{"formula": "CaZn2Sb2", "sg": "P-3m1", "case": "at 0.5 GPa", "xc": "DFT (r2SCAN)", "ΔV/V0 [%]": -0.991}
{"formula": "O3-NaScO2", "case": "P = 4 GPa", "xc": "DFT (PBEsol)", "ΔV/V0 [%]": -3.372}
{"formula": "D022 VAl3", "sg": "I4/mmm", "case": "at 12 GPa", "xc": "DFT (r2SCAN)", "ΔV/V0 [%]": -7.486}
{"formula": "chalcopyrite lithium gallium telluride", "sg": "I-42d, No. 122", "case": "P = 2 GPa", "xc": "DFT (PBEsol)", "ΔV/V0 [%]": -5.780}
{"formula": "hexagonal close-packed rhenium", "case": "P = 7.5 GPa", "xc": "DFT (PBEsol)", "ΔV/V0 [%]": -1.814}
{"formula": "calcite calcium carbonate", "sg": "R-3c, No. 167", "case": "P = 20 GPa", "xc": "DFT (r2SCAN)", "ΔV/V0 [%]": -16.42}
{"formula": "YAlN2", "sg": "P3m1, No. 156", "case": "P = 3 GPa", "xc": "DFT (PBEsol)", "ΔV/V0 [%]": -2.069}
{"formula": "L1₁-ordered PtCu", "case": "P = 10 GPa", "xc": "DFT (PBEsol)", "ΔV/V0 [%]": -3.872}
{"formula": "khatyrkite (Al2Cu)", "case": "P = 6 GPa", "xc": "DFT (PBEsol)", "ΔV/V0 [%]": -4.845}
{"formula": "calcium carbide-I", "case": "P = 5 GPa", "xc": "DFT (r2SCAN)", "ΔV/V0 [%]": -7.037}
{"formula": "trigonal magnesium antimonide", "case": "P = 4 GPa", "xc": "DFT (PBEsol)", "ΔV/V0 [%]": -7.246}
{"formula": "hcp ruthenium", "sg": "P63/mmc, No. 194", "case": "P = 1.5 GPa", "xc": "DFT (PBEsol)", "ΔV/V0 [%]": -0.426}